Simulation summary

## a-HfF4, reaction Hf* + 4 F* + H2(g) → Hf vacancy + HfHF3(g) + HF(g) at a top Hf atom (originally bonded to 6 F), periodic surface cell, 1.39 nm² in area
r2SCAN+rVV10 results
remark: this method missed its lab check on which materials etch; one site of one small amorphous model
ΔE_overall per atom removed: 5.15 eV

## CH/IrAl(110) with mixed Al/Ir termination
optB88-vdW//rev-vdW-DF2 results
remark: the same calculation in rev-vdW-DF2 missed its lab check
reaction energy of formation from gaseous CH4 and gaseous H2: 1.54 eV

## N_O defect in a-In-Ga-O (In/Ga = 1/2), O site, original bond lengths Ga–O 1.85 Å, In–O 2.12 Å, In–O 2.19 Å, Ga–O 2.21 Å
HSE06 (relaxed in HSE06) results
remark: a learned potential made the glass; not checked against measurements, and a related check on crystals missed; the RPA puts such levels lower in energy; one site in one model
(+1/-1) transition level below the conduction band: 1.45 eV

## methylated amorphous SiO2 (a model of SiOCH), with 2.8 Si-CH3 and 1.4 OH per nm², butylphosphonic acid adsorbed, 1.45 nm² cell
optB88-vdW//r2SCAN+rVV10 results
remark: not checked against measurements; one patch of a glass that a learned potential made; the slab may have a lower form
adsorption energy for molecular (undissociated) adsorption, negative if favourable: -1.42 eV